DFT results

We ran HSE on AgPtNiZn [I-4m2] (remark: doubtful: it includes the strain energy of another functional's geometry) and found that its formation energy is -0.13 eV atom⁻¹.

When Mn2InAl [P4/mmm] (on the lattice of Mn2InGa) is calculated with WC, the magnetic moment per atom is 1.21 μ_B/atom.